180° domain wall on (010) in polar orthorhombic (Pca21) ZrO2, tetragonal pattern preserved, polar layers shifted by one half of the cell, strained +2% biaxially across the polar axis / r2SCAN+rVV10 / ⟨d(Zr)⟩ in the domain interior: 2.181 angstrom / average bond length of Zr at the domain wall: 2.220 angstrom / avg. Zr bond length, DW migration TS: 2.173 angstrom